[r2SCAN] SnInCu3Pd4 (Cm): average nearest-neighbor distance around Sn (CN = 12) = 2.781 Å, average nearest-neighbor distance around In (CN = 12) = 2.779 Å